Computed values

beta-pyrochlore CsW2O6 was studied in r²SCAN (remark: doubtful: it includes the strain energy of another functional's geometry), where its formation energy equals -2.34 eV/atom.

Hf3Zr3C4N2 (space group P321) was studied in PET-MAD-S 1.6 (machine-learned potential), where its formation energy equals -1.25 eV/atom.

Ti3Mo2WSe12 (space group P-62m) was studied in PET-OMat-S (machine-learned potential) (remark: doubtful: it includes the strain energy of another functional's geometry), where its formation energy equals -0.78 eV/atom.

Within MACE-MPA-0 (machine-learned potential), TaNbO5 (space group Pmn21, #31) is found to have a formation energy of -2.88 eV/atom.

Within r²SCAN, Ba2PtH6 (space group Cmce, #64) (remark: doubtful: it includes the strain energy of another functional's geometry) is found to have a formation energy of -0.65 eV/atom.

AgPtAu (space group C2/c) was studied in GGA-PBEsol, where its formation energy equals 0.01 eV/atom.

Within SevenNet-l3i5 (machine-learned potential), W2NbC3 (space group Cm) is found to have a formation energy of -0.16 eV/atom.

Within PET-OMat-S (machine-learned potential), SnSb (space group I-4m2, #119) is found to have a formation energy of 0.04 eV/atom.

Within GGA-PBE, CoNiGeSi (space group Pmc21) (remark: doubtful: it includes the strain energy of another functional's geometry) is found to have a formation energy of -0.31 eV/atom.

Within GGA-PBE, InGa3N4 (space group P-43m) is found to have a formation energy of -0.28 eV/atom.

NaSr3SbO6 (space group R-3c) was studied in PBE+D4, where its formation energy equals -2.45 eV/atom.

ZrTa3C4 (space group P21/m) was studied in MACE-MPA-0 (machine-learned potential), where its formation energy equals -0.74 eV/atom.

Within GGA-PBEsol, Sc2TiSiO7 (space group Cm) is found to have a formation energy of -3.29 eV/atom.

WMoSi4 (space group Cmmm, #65) was studied in rSCAN (remark: doubtful: it includes the strain energy of another functional's geometry), where its formation energy equals -0.38 eV/atom.

Within GGA-PBE, MoCrS2Se2 (space group P3m1) (remark: doubtful: it includes the strain energy of another functional's geometry) is found to have a formation energy of -0.71 eV/atom.

Within r²SCAN, WTa (space group Ama2, #40) is found to have a formation energy of 0.08 eV/atom.

B2 MgAu (space group Pm-3m) was studied in PET-OMAD-S (machine-learned potential), where its formation energy equals -0.59 eV/atom.

Within GGA-PBE, Zr2GeSiO8 (space group Pm, #6) is found to have a formation energy of -2.65 eV/atom.

HfTiS2Se2 (space group Pm, #6) was studied in rev-vdW-DF2, where its formation energy equals -1.46 eV/atom.

Ba4SrCdO6 (space group Pmmm) was studied in GGA-PBEsol, where its formation energy equals -2.37 eV/atom.

Within PET-MAD-S 1.6+D3(BJ) (machine-learned potential), Sr2ZnS3 (space group Pnma, #62) is found to have a formation energy of -2.05 eV/atom.

Within MACE-MPA-0 (machine-learned potential), Pt4Si3Ge (space group Pm, #6) is found to have a formation energy of -0.64 eV/atom.

GaAlP2 (space group Pm, #6) was studied in MACE-MPA-0 (machine-learned potential), where its formation energy equals -0.53 eV/atom.

Within LDA, a two-dimensional structure of GeSb2Se4 (space group R3m, #160) (1 monolayer) (remark: doubtful: it includes the strain energy of another functional's geometry) is found to have a formation energy of -0.17 eV/atom.